DFT results

With HSE06, we obtain for an O vacancy with 2 N in place of 2 O beside it near the interface of Al2SiO5 on GaN(0001) (amorphous Al₂SiO₅ on GaN(0001) (Ga face), interface no. 1, 0.8 Å from the interface into the Al₂SiO₅) (remark: one site in one model; a metastable level; includes a wider rearrangement of the stack; its depth differs with its charge; this method missed its lab check) an ε(+1/0) − E_VBM, GaN of 0.46 eV.
With r²SCAN+rVV10, we obtain for the etch step (*Si)3Si(CH3) + HCl(g) → (*Si)3SiCl + CH4(g) (HCl replacing CH3) on CH₃-Si(111) (every atop Si site bearing one CH₃) (1.15 nm² slab model) a zero-point energy term ΔZPE in the reaction barrier from the adsorbed state of 0.05 eV, a ΔZPE (separated reactants → TS) of 0.07 eV, a zero-point contribution to the adsorption energy of the reactant of 0.03 eV and a ΔE_ZPE (separated reactants → separated products) of 0.07 eV.
With TASK, we obtain for an N vacancy with added 2 H near the interface of Si3N4 on the polar faces of Al0.25Ga0.75N (1.4 Å into the Al0.25Ga0.75N from interface 1, the metal face, (0001), of Al0.25Ga0.75N against Si3N4) (remark: one site in one model; a metastable level in HSE06; its depth differs with its charge; the same calculation in HSE06 missed its lab check) an ε(+1/0) − E_VBM, Al₀.₂₅Ga₀.₇₅N of 3.38 eV and an ε(0/-1) − E_VBM, Al₀.₂₅Ga₀.₇₅N of 2.76 eV.
With HSE06, we obtain for the (Mg_{Hf} + W_{Hf}) complex in ordered Hf₀.₅Zr₀.₅O₂ [Pc] (polar orthorhombic phase, Hf and Zr in alternate (001) planes, charge -2, spin 1, about C1 symmetry, nucleus: Zr with 7 O at 2.03 to 2.26 Å, 3.4 Å from the atom with the most spin) (remark: hardly checked against measurements for such a metal; the isotropic part lacks core polarization) an axial hyperfine parameter b of ⁹¹Zr (defined by A∥ = a + 2b) of 0.34 MHz.